Calculations on substitutional palladium on the cobalt site (Pd_Co) in cobalt silicide CoSi4 (space group No. 139) (substituted fraction x = 1/5) with r²SCAN yield a substitution energy E_sub of 1.34 eV.
Calculations on strontium acetylide (space group No. 12) with GGA-PBEsol yield an electron effective mass of 0.53 m_e.
With vdW-DF-cx, we obtain for a (10-10) film of Mg-Sc-Pd-Au compound Mg3Sc3Pd2Au (thickness: approx. 12 Å, indexing: ordered cell, substitution: Cd for outermost Mg) a work function φ of 3.14 eV.
With r2SCAN+D3(BJ)-ATM, we obtain for the (001) surface of VNbO4 (space group I41/a) (10.1 Å film) (remark: doubtful: the cells may differ in a second way, such as a distortion that only some of them made, so their differences needn't come from the stated change) an E_surf of 0.60 J/m².
With GGA-PBEsol, we obtain for the (11-20) surface of La-Ru-Co compound LaRuCo2 (space group No. 160) (4.1 Å slab) a DOS within ~0.2 eV of EF of 1.400 states/eV per atom, a spin polarization ratio near the Fermi energy of -39.18 % and a largest local spin magnetic moment μ_spin of 1.636 μB.
With HISS, we obtain for the (010) surface of Zr-Co-Al compound Zr2Co2Al (space group No. 71) (10.4 Å slab) a calculated band-gap energy of 0.00 eV.
Calculations on the strontium titanium oxide Sr2Ti2O5 (space group No. 123) with GGA-PBEsol yield a DOS within ~0.4 eV of EF of 0.356 states/eV per atom.
With HSE, we obtain for the (010) surface of zirconium ruthenium silicide Zr3Ru2Si4 (space group No. 12) (4.0 Å slab) (remark: doubtful: it includes the strain energy of another functional's geometry) an E_surf of 2.15 J/m².
Calculations on substitutional nitrogen on the carbon site (N_C) in Sc8C3Se3O (space group No. 166) (substituted fraction x = 1/6) with r²SCAN yield a lattice parameter a of 6.868 Å, a cell length c of 18.10 Å, a ⟨d⟩ from the doped site to its 6 NNs of 2.299 Å and a ΔV_atom/V_atom of -0.808 %.
Calculations on substitutional platinum on the magnesium site (Pt_Mg) in zinc-blende magnesium selenide (space group No. 216) (substituted fraction x = 1/27) with rev-vdW-DF2 (remark: doubtful: it includes the strain energy of another functional's geometry) yield a substitution energy E_sub of 4.45 eV.
Calculations on a (010)-oriented ordered Ge2.5Si1.5C surface (space group No. 44) (3.6 Å slab) with r²SCAN yield a mean nearest-neighbor separation of 2.141 Å, a z_max − z_min of the slab's atomic positions of 4.562 Å and a minimum atomic pair distance r_min of 1.856 Å.
Calculations on the (11-20) surface of Sr2PtNiO6 (space group R-3) (11.1 Å film) with HSE yield a calculated band-gap energy of 0.79 eV.
With HSE, we obtain for substitutional mercury on the zinc site (Hg_Zn) (4-fold site) in CrZnSF5 (space group No. 1) (substituted fraction x = 1/4) a calculated largest energy gap near the Fermi level of 2.801 eV, a calculated HOMO-LUMO gap of 2.801 eV, a net magnetic moment of the simulation cell (spin only) of 12 μB and a largest local spin magnetic moment μ_spin of 2.576 μB.
With HSE, we obtain for a (11-20)-oriented LaAgSeTe surface (space group No. 166) (11.8 Å slab) an EA of 2.69 eV.
With PET-OMat-S (machine-learned potential), we obtain for the yttrium scandium iridium boride YScIr6B (space group No. 216) an enthalpy of formation of -0.69 eV per atom.
With GGA-PBEsol, we obtain for substitutional bromine on the sulfur site (Br_S) in ordered PbSe0.5S0.5 (space group No. 123) (biaxial ε∥ = +0.75% on (001), 25% Br) a lattice parameter a of 4.281 Å, a cell length c of 6.066 Å, a ⟨d⟩ from the doped site to its 6 NNs of 3.151 Å and a ΔV_atom/V_atom of 1.178 %.
With r²SCAN, we obtain for a sheet of In2Si2P3Br3 a calculated largest energy gap near the Fermi level of 1.994 eV and a calculated HOMO-LUMO gap of 1.994 eV.
With MS-PBEl, we obtain for Bi2Se3 (space group R-3c) (remark: doubtful: it includes the strain energy of another functional's geometry) an enthalpy of formation of -0.25 eV per atom. When Bi2Se3 (R-3m) is measured, the formation enthalpy is -140.2 kJ/mol.
Calculations on S substituting for C (site 3 of 3) in Ti8C5 (space group R-3m) (1 in 10) with HSE (remark: doubtful: the average over energy may be far from the value at the Fermi level itself, and can even change the other way) yield a DOS within ~0.4 eV of EF of 0.334 states/eV per atom.
With SevenNet-l3i5 (machine-learned potential), we obtain for Ca4SiGeO8 (space group Cmmm) a maximum zone-centre vibrational frequency of the computational cell of 791.0 1/cm and an alloy formation enthalpy from the I4/mmm parent compounds Ca2SiO4 and Ca2GeO4 of 1.576 meV/atom.
Calculations on Hf3NbCN2 (space group No. 107) with GGA-PBEsol yield a volume per atom of 13.0 Å3/atom.
With rev-vdW-DF2, we obtain for substitutional iridium on the hafnium site (Ir_Hf) in cobalt hafnium silicide Co2HfSi2 (space group No. 139) (doped with 11.1% iridium) a DOS within ~0.4 eV of EF of 0.553 states/eV per atom.
Calculations on As substituting for S (next to 1 Hf and 2 Zr) in a sheet of HfZrTaS6 (1 in 18) with HSE (remark: doubtful) yield a DOS within ~0.4 eV of EF of 0.186 states/eV per atom.
With GGA-PBEsol, we obtain for the Ru-Pt compound Ru5Pt (space group No. 187) an elastic tensor component C33 of 606.0 GPa, an elastic tensor component C44 of 139.5 GPa, a Poisson's ratio from the Hill-averaged bulk and shear moduli of 0.281, a longitudinal wave speed cL in a polycrystal of 6.274 km s⁻¹, a transverse elastic wave velocity in the polycrystal of 3.462 km s⁻¹ and a Debye temperature from elastic wave velocities of 480.9 K.
Calculations on the (111) surface of Ni (space group Fm-3m) (8.0 Å film) with DFT-LDA (remark: doubtful: it includes the strain energy of another functional's geometry) yield an E_surf of 2.53 J/m². In the lab, Ni (Fm-3m) shows a mean surface energy of 1.94 J/m² (at melting point, in vacuum, zero creep).
Calculations on the (100) surface of vanadium germanide V7Ge (space group No. 139) (6.3 Å slab) with HSE yield a calculated band-gap energy of 0.00 eV.
With r2SCAN+rVV10, we obtain for the (110) surface of calcium yttrium selenide CaY2Se4 (space group No. 74) (8.7 Å slab) an E_surf of 0.56 J/m².
With GGA-PBEsol, we obtain for a (100)-oriented ordered Cd0.6Zn0.4S surface (space group No. 5) (13.4 Å slab) an IP of 6.05 eV.
With HSE, we obtain for the scandium carbide Sc4C3 (space group No. 220) a calculated largest energy gap near the Fermi level of 1.049 eV and a calculated HOMO-LUMO gap of 1.049 eV.
With r2SCAN+SOC, we obtain for the Mg-Ru-Pt-Sn compound Mg3Ru2PtSn3 (space group No. 189) (remark: doubtful) a DOS within ~0.2 eV of EF of 0.454 states/eV per atom.
With r²SCAN, we obtain for the tungsten aluminum indium oxide W4AlIn3O16 (space group No. 2) an enthalpy of formation of -2.14 eV per atom.
Calculations on substitutional aluminum on the nickel site (Al_Ni) in lanthanum nickel platinum oxide La2NiPtO6 (space group No. 12) (substituted fraction x = 1/4) with r2SCANh (remark: not the ground state; doubtful: the k-mesh, or the interpolation on it, may be too coarse) yield a calculated HOMO-LUMO gap of 0.333 eV.